Simulation summary

Mn3VS6 in R3 | r2SCAN meta-GGA | d ln M/d ln V 0.47 | bulk modulus B 89.9 GPa